Computed values

According to HSE06, neutral Ga on the As site (Ga_{As}) (site 2 of 4) in ordered In0.875Ga0.125P0.25As0.75 (Pmm2) (32 atoms per supercell) (remark: doubtful) has a net magnetic moment of the simulation cell (spin only) of 0.000 μB. According to r2SCAN, N substituting for O (N_{O}) (next to 3 Mg and 1 Ti) in inverse spinel magnesium orthotitanate (Imma) (1 of 16 replaced) has a net magnetic moment of the simulation cell (spin only) of 1 μB and a highest spin moment of any atom of 0.547 μB. At the N12 level, Sb substituting for Mg in Ca2MgS3 (P-3m1) (1 in 4) (remark: doubtful: the moment doesn't fit the electron count, so bands are partly filled on this k-mesh) shows a net magnetic moment of the simulation cell (spin only) of 0.716 μB and a highest spin moment of any atom of 0.122 μB. At the PBEsol level, Cu substituting for Fe (Cu_{Fe}) in Fe2Nb (Fd-3m) (1 of 16 replaced) (remark: doubtful) shows a net magnetic moment of the simulation cell (spin only) of 13.7 μB. At the r2SCAN level, neutral Pb on the S site (Pb_{S}) (site 2 of 3) in CdPb5S6 (P-3m1) (36 atoms per supercell) shows a net magnetic moment of the simulation cell (spin only) of 2 μB and a highest spin moment of any atom of 0.512 μB. According to r2SCAN, a neutral vacancy on the Cd sublattice (V_{Cd}) (site 6 of 6) in Cd6S2SeTe3 (P3m1) (36 atoms per supercell) (remark: doubtful: the moment doesn't fit the electron count, so bands are partly filled on this k-mesh) has a net magnetic moment of the simulation cell (spin only) of 0.666 μB and a highest spin moment of any atom of 0.050 μB. At the SOGGA11 level, vanadium substituting for Ge in spinel nickel germanate (1 of 4 replaced) shows a net magnetic moment of the simulation cell (spin only) of 15 μB and a highest spin moment of any atom of 1.555 μB. According to SOGGA11, vanadium substituting for Zn in zinc telluride (ZnTe) (with 25% vanadium) has a net magnetic moment of the simulation cell (spin only) of 3 μB and a highest spin moment of any atom of 2.442 μB. At the PBEsol level, Ti substituting for In (Ti_{In}) in indium(III) antimonide (InSb) (1 of 16 replaced) (remark: doubtful: the moment doesn't fit the electron count, so bands are partly filled on this k-mesh) shows a net magnetic moment of the simulation cell (spin only) of 0.750 μB and a highest spin moment of any atom of 0.669 μB. At the HSE06 level, a neutral N interstitial in MnIr3 (I4/mmm) (32-atom cell) shows a net magnetic moment of the simulation cell (spin only) of 0.742 μB and a highest spin moment of any atom of 4.026 μB. According to WC, Ta substituting for Ti (Ta_{Ti}) in tialite (aluminium titanate) (1 of 6 replaced) (remark: doubtful) has a net magnetic moment of the simulation cell (spin only) of 0.494 μB and a highest spin moment of any atom of 0.195 μB. At the HSE06+D3(BJ) level, Ti substituting for W (Ti_{W}) (site 2 of 2) in ordered W0.5Mo0.5S1.5Se0.5 (P-6m2) (1 of 6 replaced) (remark: doubtful) shows a net magnetic moment of the simulation cell (spin only) of 0.500 μB and a highest spin moment of any atom of 0.149 μB.